First-principles data

r2SCAN+rVV10 gives dual cation-doped m-ZrO2 (P21/c) with La on 6.25% and Si on 3.12% of cation sites and charge-compensating vacancies on 1.56% of O sites (fully relaxed Zr29La2SiO63 supercell, one special quasi-random structure) (remark: not checked against measurements; the monoclinic phase is strongly distorted) a tr(ε∞)/3 of 4.74.

r2SCAN+rVV10 predicts that polar orthorhombic (Pca21) ZrO2 with S on 6.25% of the anion sites (fully relaxed Zr32O60S4 supercell) (remark: not checked against measurements) has a tr(ε∞)/3 of 5.54.

r2SCAN+rVV10 predicts that monoclinic (P21/c) HfO2 with Nb on 6.25% of the cation sites and N on 3.12% of the anion sites (stress-free, one quasi-random Hf30Nb2O62N2 cell) (remark: not checked against measurements) has a tr(ε∞)/3 of 4.80.

r²SCAN predicts that tetragonal P42/nmc HfO2 with Ca substituting 3.12% of the cation sites and charge-compensating vacancies on 1.56% of the O sites (coherent with the (111) plane of the polar phase at -1% biaxial strain, in its own most stable orientation, one SQS supercell (Hf31CaO63)) (remark: not checked against measurements; the tetragonal cell is distorted, and is tetragonal only on average) has a tr(ε∞)/3 of 4.65.

GGA-PBEsol gives vacancy-compensated Sr-doped Pca2₁ ZrO2, Sr on 6.25% of cation sites and vacancies on 3.12% of O sites (fully relaxed Zr30Sr2O62 supercell, one special quasi-random structure) (remark: not checked against measurements) a tr(ε∞)/3 of 5.36.

LDA gives the P21/c monoclinic phase of Hf0.75Zr0.25O2 with Al dopants at 12.5% of cation sites and charge-neutralizing O vacancies at 3.12% of sites (fully relaxed Hf21Zr7Al4O62 supercell, one special quasi-random structure) (remark: not checked against measurements) a tr(ε∞)/3 of 4.80.

r2SCAN+rVV10 predicts that monoclinic (P21/c) ZrO2 with Y on 6.25% of the cation sites and F on 3.12% of the anion sites (stress-free, one quasi-random Zr30Y2O62F2 cell) (remark: not checked against measurements) has a tr(ε∞)/3 of 4.76.

LDA gives tetragonal (P42/nmc) Hf0.5Zr0.5O2 with Y on 6.25% of the cation sites and F on 3.12% of the anion sites (stress-free, one quasi-random Hf15Zr15Y2O62F2 cell) (remark: not checked against measurements) a tr(ε∞)/3 of 5.26.

HSE predicts that ZrO2 doped with 12.5% Nb (cation-site basis) in the polar orthorhombic Pca2_1 phase, with 3.12% cation vacancies (cation-site basis) as charge compensation (fully relaxed Zr27Nb4O64 supercell, one special quasi-random structure) (remark: not checked against measurements) has a tr(ε∞)/3 of 4.75.

HSE predicts that Si-doped t-ZrO2 (P42/nmc) at 12.5% of cation sites, with dopants filling successive neighbouring cation planes perpendicular to the polar-phase b axis (fully relaxed Zr28Si4O64 supercell) (remark: not checked against measurements) has a tr(ε∞)/3 of 4.59.

r²SCAN predicts that the P21/c monoclinic phase of Hf0.5Zr0.5O2 with Gd dopants at 6.25% of cation sites and charge-neutralizing O vacancies at 1.56% of sites (fully relaxed Hf15Zr15Gd2O63 supercell, one special quasi-random structure) (remark: not checked against measurements) has a tr(ε∞)/3 of 4.62.

GGA-PBEsol predicts that polar Pca2₁ ZrO2 with cation-site Sc and anion-site F fractions of 12.5% and 6.25% respectively (fully relaxed Zr28Sc4O60F4 supercell, one special quasi-random structure) (remark: not checked against measurements) has a tr(ε∞)/3 of 5.30.

r²SCAN gives tetragonal P42/nmc HfO2 with Al substituting 12.5% of the cation sites and charge-compensating vacancies on 3.12% of the O sites (coherent with the (001) plane of the polar phase at +2% biaxial strain, in its own most stable orientation, one SQS supercell (Hf28Al4O62)) (remark: not checked against measurements; the tetragonal cell is distorted, and is tetragonal only on average) a tr(ε∞)/3 of 4.40.

HSE gives vacancy-compensated La-doped Pca2₁ Hf0.75Zr0.25O2, La on 12.5% of cation sites and vacancies on 3.12% of O sites (fully relaxed Hf21Zr7La4O62 supercell, one special quasi-random structure) (remark: not checked against measurements; the polar phase is strongly distorted) a tr(ε∞)/3 of 4.40.

LDA gives the P21/c monoclinic phase of HfO2 with Pb dopants at 9.38% of cation sites and charge-neutralizing O vacancies at 4.69% of sites (fully relaxed Hf29Pb3O61 supercell, one special quasi-random structure) (remark: not checked against measurements) a tr(ε∞)/3 of 5.29.

GGA-PBEsol predicts that tetragonal (P42/nmc) ZrO2 with Ca on 3.12% of the cation sites and compensating vacancies on 1.56% of the O sites (clamped to the polar phase's (111) plane at -1% biaxial strain, in its own lowest orientation, one quasi-random Zr31CaO63 cell) (remark: not checked against measurements) has a tr(ε∞)/3 of 5.51.

HSE gives polar orthorhombic (Pca21) HfO2 with N on 3.12% of the anion sites and F on 3.12% of the anion sites (fully relaxed Hf32O60N2F2 supercell) (remark: not checked against measurements) a tr(ε∞)/3 of 4.44.

r2SCAN+rVV10 gives HfO2, tetragonal, S.G. P42/nmc (in-plane cell vectors of the polar phase's (001) plane scaled by +1% biaxial strain, own orientation of lowest energy) (remark: not checked against measurements) a tr(ε∞)/3 of 4.73.

r2SCAN+rVV10 predicts that dual cation-doped m-Hf0.5Zr0.5O2 (P21/c) with Al on 12.5% and Ge on 6.25% of cation sites and charge-compensating vacancies on 3.12% of O sites (fully relaxed Hf13Zr13Al4Ge2O62 supercell, one special quasi-random structure) (remark: not checked against measurements) has a tr(ε∞)/3 of 4.46.

r2SCAN+rVV10 gives vacancy-compensated Cd-doped Pca2₁ ZrO2, Cd on 9.38% of cation sites and vacancies on 4.69% of O sites (fully relaxed Zr29Cd3O61 supercell, one special quasi-random structure) (remark: not checked against measurements; the polar phase is strongly distorted) a tr(ε∞)/3 of 4.94.

r²SCAN gives the P21/c monoclinic phase of Hf0.5Zr0.5O2 with Lu dopants at 6.25% of cation sites and charge-neutralizing O vacancies at 1.56% of sites (fully relaxed Hf15Zr15Lu2O63 supercell, one special quasi-random structure) (remark: not checked against measurements) a tr(ε∞)/3 of 4.63.

GGA-PBEsol gives monoclinic ZrO2 (P21/c) alloyed with Y and Ta at 6.25% and 6.25% of the metal sites, respectively (fully relaxed Zr28Y2Ta2O64 supercell, one special quasi-random structure) (remark: not checked against measurements) a tr(ε∞)/3 of 5.29.

r²SCAN predicts that tetragonal P42/nmc Hf0.5Zr0.5O2 with Mg substituting 3.12% of the cation sites and charge-compensating vacancies on 1.56% of the O sites (coherent with the (111) plane of the polar phase at +1% biaxial strain, in its own most stable orientation, one SQS supercell (Zr16Hf15MgO63)) (remark: not checked against measurements; the tetragonal cell is distorted, and is tetragonal only on average) has a tr(ε∞)/3 of 4.81.

HSE predicts that polar orthorhombic (Pca2_1) Hf0.5Zr0.5O2, Gd on 3.12% of cation sites, Ga on 3.12% of cation sites, compensating O vacancies on 1.56% of O sites (fully relaxed Hf15Zr15GdGaO63 supercell, one special quasi-random structure) (remark: not checked against measurements) has a tr(ε∞)/3 of 4.50.